First-principles data

BeP2O4F4 in C2/c | HSE06 | calculated electronic band gap: 8.28 eV